Simulation summary

crystal	symmetry	system	functional	remark	surface energy γ [J/m²]
(101)-oriented KTaSb₂O₆ surface	Pc, No. 7	-	DFT-r2SCAN	may be polar	0.43
(211)-oriented Sc₃MgC surface	Pm3̄m, No. 221	-	DFT (LDA)	-	1.71
(110)-oriented TiMoGeSi₃ surface	P4mm, No. 99	-	DFT-r2SCAN	-	1.81
MgInSbSe	Pmn21	(100) surface	r2SCAN+rVV10	-	0.58
Cu7S3Cl4	P3m1	(0001) surface	DFT-r2SCAN	-	0.04
(011̄8)-oriented Mg₂GeTa₂O₉ surface	R3c, No. 161	-	DFT-r2SCAN	-	1.38
(001)-oriented HfGeS₄ surface	C2/m, No. 12	-	DFT-r2SCAN	-	0.03
(011)-oriented LiBO₂ surface	Pnma, No. 62	-	DFT-r2SCAN	-	0.29
spinel ZnGa2O4	Fd-3m	(310) surface	DFT-r2SCAN	may be polar	1.60
Tb2Fe12As7	P-6	(10-10) surface	DFT-r2SCAN	-	1.12
(103)-oriented Li₂SiN₄S surface	I4̄, No. 82	-	DFT-r2SCAN	may be polar	1.98
RuBe3	Pmma	(011) surface	DFT-r2SCAN	-	2.66